Calculated properties

| formula | symmetry | system | theory | remark | E<sub>f</sub> [eV] |
|---|---|---|---|---|---|
| NbO | Pm-3m, cubic | neutral H at an interstitial site (H<sub>i</sub>), 24-atom cell, O-rich | DFT-r2SCAN | - | -0.3 |
| MgZn<sub>2</sub>O<sub>3</sub> | I-4m2, tetragonal | neutral antisite Mg on the Zn sublattice (Mg<sub>Zn</sub>), under -2.4% of biaxial strain in the (001) plane, 30-atom cell, from the pure elements | SevenNet-l3i5 (machine-learned potential) | - | -2.4 |
| L12 Mg<sub>3</sub>Sn | - | neutral antisite Mg on the Sn sublattice (Mg<sub>Sn</sub>), 32-atom cell, Sn-rich | SevenNet-0 (machine-learned potential) | - | 0.8 |
| Na<sub>2</sub>Ti<sub>2</sub>Sb<sub>2</sub>O | I4/mmm, tetragonal | neutral Sb interstitial (Sb<sub>i</sub>), 35-atom cell, from the pure elements | DFT-PBEsol | - | 2.7 |
| spinel Mg<sub>2</sub>SiO<sub>4</sub> | - | neutral antisite Mg on the Si sublattice (Mg<sub>Si</sub>), 56-atom cell, from the pure elements | DFT-PBE | - | 6.2 |
| Mg<sub>4</sub>InSb | R-3m, rhombohedral | neutral antisite Sb on the In sublattice (Sb<sub>In</sub>), 24-atom cell, from the pure elements | DFT-PBE | - | -0.2 |
| TaWSe<sub>4</sub> | P-3m1, trigonal | neutral Ta vacancy (V<sub>Ta</sub>), 36-atom cell, from the pure elements | SevenNet-l3i5 (machine-learned potential) | doubtful: it includes the strain energy of another functional's geometry | 3.2 |
| LaBeSbO | P4/nmm, tetragonal | neutral antisite Be on the Sb sublattice (Be<sub>Sb</sub>), 32-atom cell, from the pure elements | DFT-PBE | - | 2.6 |